Calculated properties

We ran r2SCAN on Zn$_{3}$BeO$_{4}$ (space group #121) and found that its maximum thickness-shear electromechanical coupling coefficient k² is 7.7 %, its maximum effective transverse piezoelectric coefficient e$_{31}$,f is 0.75 C/m² and its (e$_{31}$,f²/ε)_max is 7.4 GPa.